Computed values

According to PBEsol+D3, a neutral Be antisite on the Zn site (BeZn) in Be3ZnO4 (#38) (32-atom cell, from the pure elements) (remark: doubtful: it includes the strain energy of another functional's geometry) has a defect formation enthalpy ΔH_f of -2.5 eV.

At the r2SCAN meta-GGA level, Sr2TeS (#123) shows a static ε_r of 17.

According to DFT (PBE), Ca3Zn6As3BiP2 (#157) has a cell volume per atom of 22 Å^3/atom.

At the DFT (PBE) level, neutral interstitial Cu (Cu_i) in InN (#216) (32-atom cell, N-rich) (remark: doubtful: it includes the strain energy of another functional's geometry) shows a defect formation enthalpy ΔH_f of 2.9 eV.

At the PW91 level, WMoGeSi3 (#8) (remark: doubtful: it includes the strain energy of another functional's geometry) shows an E_f of -0.2 eV per atom.

According to HSE06@PBE, a sheet of MoSeTe (P-3m1) (2 layers) has a computed E_g (direct) of 1.810 eV.

At the DFT (PBEsol) level, a film, in (100) orientation, of MnP (about 10 Å thick, with As for the outermost P) shows a mean nearest-neighbour (NN) spacing of 2.279 angstrom, an out-of-plane distance between the outermost atoms of 10.14 angstrom and a nearest-neighbor distance between a substituted site and the rest of the film of 2.409 angstrom.

At the DFT (PBEsol) level, BiSb5Ni6 (#155) shows a computed E_gap of 0.0 eV.

According to SevenNet-0 (machine-learned potential), the neutral Al vacancy (VAl) in Co2Al (#164) (36-atom cell, Al-rich) has a defect formation enthalpy ΔH_f of 3.2 eV.

According to DFT (PBE), neutral interstitial Cu (Cu_i) in Zn2HfSnO6 (#146) (40-atom cell, from the pure elements) has a defect formation enthalpy ΔH_f of 3.8 eV.

At the rev-vdW-DF2 level, a two-dimensional structure of Sb2Se2Te (#160) (2 layers) (remark: doubtful) shows an electron affinity (EA) of 5.3 eV.

According to r2SCAN+rVV10, a two-dimensional structure of beta-ZrNCl (2 layers) has a cleavage energy E_cl of 0.2 J m⁻².

According to HSE06@PBE, Al2GaB3N3P3 (P31m) has a computed E_gap of 1.8 eV.

At the revPBE level, the (100) B31 NiSi surface (13.0 Å film) (remark: doubtful: it includes the strain energy of another functional's geometry) shows a surface formation energy of 1.9 J m⁻².

According to DFT (PBEsol), AlGa2B3N6 (Cm) has a cell volume per atom of 8 Å^3/atom.

At the rSCAN level, the (110) MnFe surface (#221) (5.9 Å film) shows a mean density of states in a window of roughly ±0.2 eV centred on E_F of 1.032 states/eV per atom, a near-E_F spin polarization of 0.76 % and a maximum site-projected spin moment of 3.073 μ_B.

According to SCAN, GeSi2N4 (#122) has a computed E_gap of 3.5 eV.

At the SevenNet-l3i5 (machine-learned potential) level, the (001) MoPt2-type VNi2 surface (11.3 Å film) shows a surface formation energy of 2.6 J m⁻².

According to vdW-DF2, the (001) surface of rock-salt HfC (Fm-3m) (4.6 Å film) (remark: doubtful) has a mean density of states in a window of roughly ±0.2 eV centred on E_F of 0.124 states/eV per atom.

At the DFT (PBEsol) level, a neutral Te-on-Tl antisite in Mo3TlTe3 (P63/m) (28-atom cell, from the pure elements) shows a defect formation enthalpy ΔH_f of 1.6 eV.

At the DFT (PBE) level, the (11-20) CoAg surface (#187) (9.5 Å film) shows a work function φ of 4.2 eV.

At the DFT (PBE) level, Pb substituting for Ga (site 3 of 3) in Ga3Al4P7 (R3m) (1 in 9) (remark: doubtful: it includes the strain energy of another functional's geometry) shows a substitution energy E_sub of 2.2 eV.

At the DFT-LDA level, the (11-20) CdHgBeTe3 surface (#156) (8.9 Å film) (remark: doubtful: it includes the strain energy of another functional's geometry) shows a surface formation energy of 0.3 J m⁻².

According to PBE+D3(BJ), CdAsTe3 (#12) has a ρ of 6.121 g/cm^3, a mean nearest-neighbour (NN) spacing of 2.652 angstrom, a lattice parameter a of 7.029 angstrom, a lattice parameter b of 12.23 angstrom, a lattice constant c of 7.552 angstrom and a ∠(a, c) of the conventional cell of 107.6 deg.